Pd(001)/rock salt-structured LiCl(001); r2SCAN+rVV10; equilibrium interface separation deq 2.59 Å
Os(0001)/Zr-terminated orthorhombic perovskite-structured SrZrO3(010); r2SCAN+rVV10; equilibrium interface separation deq 2.15 Å
Re(0001)/wolframite-structured InTaO4(010); r2SCAN+rVV10; equilibrium interface separation deq 1.92 Å
CuZn(110) on LaAlO3(10−14) (rhombohedral perovskite structure); r2SCAN+rVV10; equilibrium interface separation deq 2.27 Å
Rh(001)/SrO-terminated cubic perovskite-structured SrTiO3(001); r2SCAN+rVV10; equilibrium interface separation deq 2.34 Å
Co(0001)/rutile-structured MgF2(101); r2SCAN+rVV10; equilibrium interface separation deq 2.26 Å
Ru(0001)/berlinite-structured GaPO4(01−12); r2SCAN+rVV10; equilibrium interface separation deq 2.04 Å
Cr(110)/zircon-structured YVO4(100); r2SCAN+rVV10; equilibrium interface separation deq 1.22 Å